Calculated properties

| Crystal | Space group | Functional | E_form [eV per atom] |
|---|---|---|---|
| CsCrSnCl6 | F-43m | r²SCAN+U | -1.47 |
| manganese tungsten iodide (MnWI5) | C2221, orthorhombic | r²SCAN+U+rVV10 | -0.43 |
| intermetallic HfPt3 | P63/mmc, hexagonal | r2SCAN | -1.12 |
| cesium barium iodide (Cs2BaI4) | Cc, monoclinic | r²SCAN+rVV10 | -1.92 |
| Ni2 Sb1 Te2 | P63/mmc, hexagonal | PBE | -0.26 |
| Cu1 Nd1 O1 Te1 | P4/nmm, tetragonal | r2SCAN | -2.00 |
| Lu2TiO5 | Pnma | HSE06 | -3.54 |
| barium palladium titanium oxide (Ba2PdTiO5) | Pmm2, orthorhombic | r2SCAN | -2.70 |
| Li3Ni2In3O8 | F222 | r²SCAN+U | -1.79 |
| Pt3 S3 Se1 Tl2 | Cm, monoclinic | r²SCAN+rVV10 | -0.46 |
| lithium lutetium oxide (LiLu3O5) | P-3, trigonal | HSE06 | -3.33 |
| manganese iron gallium nitride (MnFe2GaN4) | I-42m, tetragonal | r2SCAN | -0.28 |
| Pd1 S3 Si1 | C2/m, monoclinic | optB86b-vdW | -0.56 |
| Co3Ni2Rh | Amm2 | r²SCAN+rVV10 | 0.00 |
| manganese iron antimonide (Mn2FeSb2) | Pnma, orthorhombic | r2SCAN | -0.07 |
| silver titanium fluoride (Ag3Ti2F14) | P1, triclinic | r²SCAN+U | -2.48 |
| KWSbO6 | Ima2 | r2SCAN | -2.07 |
| ruthenium vanadium chloride (RuV2Cl6) | R-3, rhombohedral | r²SCAN+rVV10 | -1.38 |
| Ti5Be2B4 | Imm2 | r2SCAN | -0.67 |
| intermetallic LiCeMn4 | F222, orthorhombic | r2SCAN | 0.13 |
| CaSe·2H2O | P4mm, tetragonal | r²SCAN+rVV10 | -1.34 |
| Mg2InO2(BO3) | Pm | r2SCAN | -2.58 |
| GdAgIn6 | Fm-3m | r2SCAN | -0.20 |
| intermetallic TaNbCr4 | F-43m, cubic | r2SCAN | 0.10 |